Simulation summary

* delafossite CoCuO₂, (011̄2) slab: PET-MAD, on structures that it relaxed and DFT didn't (remark: on (01−12), nearest to Co and O) H₂O dissociation barrier from the adsorbed state, with energies and relaxed structures from a machine-learned interatomic potential 0.34 eV, transition-state energy ETS for dissociative adsorption of H₂O (ML force field for both relaxation and energies) -0.62 eV, dissociative adsorption energy of H₂O with fragments on neighboring sites, relaxed and evaluated with a machine-learned potential -0.72 eV